DFT results

According to DFT-PBEsol, zirconium monosulfide [P6̄m2] (on the lattice of TiS) has an average nearest-neighbor distance ⟨dNN⟩ of 2.449 Å and a ⟨d⟩ from the Zr site to its 6 NNs of 2.449 Å.

At the DFT-PBE level, a 2D form of Pt₃CuSe₄ shows an average nearest-neighbor distance ⟨dNN⟩ of 2.469 Å, a z_max − z_min of the atomic positions of 1.550 Å, an a-axis length of 6.714 Å and a ⟨d⟩ from the Cu site to its 4 NNs of 2.479 Å.

At the DFT-PBE level, Sc₃GaN₄ [P3m1] (on the lattice of In3GaN4) shows an average nearest-neighbor distance ⟨dNN⟩ of 2.102 Å and a ⟨d⟩ from the Sc site to its 4 NNs of 2.147 Å.

At the DFT-PBEsol level, TaRuCoAl [P4mm] (+1.5% biaxial strain in the (001) plane, other dimensions held) shows an average nearest-neighbor distance ⟨dNN⟩ of 2.614 Å, a smallest first-neighbour distance of cobalt of 2.599 Å and a largest Co–ligand distance in the first coordination shell of 3.113 Å.

At the DFT-PBE level, w-boron arsenide (+2% biaxial strain in the (0001) plane, other dimensions held) shows an average nearest-neighbor distance ⟨dNN⟩ of 2.108 Å, a smallest first-neighbour distance of boron of 2.108 Å and a largest B–ligand distance in the first coordination shell of 2.114 Å.

At the PBE+D3(BJ) level, Sn₄Se₅Te₃ [P3m1] (on the lattice of W4Se5Te3) shows an average nearest-neighbor distance ⟨dNN⟩ of 2.801 Å and a ⟨d⟩ from the Sn site to its 6 NNs of 2.883 Å.

According to DFT (r2SCAN), Mg₄PbP₂Sb₂ [P4/mmm] (on the lattice of Mg4PbP2As2) has an average nearest-neighbor distance ⟨dNN⟩ of 2.607 Å and an avg. 1NN shell distance (Sb site) of 2.943 Å.

According to DFT-PBEsol, SnSiC₂ [P3m1] (+3% uniaxial strain along [1-100], other dimensions held) has an average nearest-neighbor distance ⟨dNN⟩ of 1.977 Å, a smallest first-neighbour distance of tin of 2.112 Å and a largest Sn–ligand distance in the first coordination shell of 2.209 Å.